First-principles data

When ordered BaZr0.5Ti0.5O3 (space group P4/mmm, tetragonal) (+1% biaxial strain in the (100) plane, other dimensions held) is calculated with PET-MAD-S 1.6 (machine-learned potential) (remark: without LO-TO splitting), the highest zone-center phonon frequency is 658 cm-1.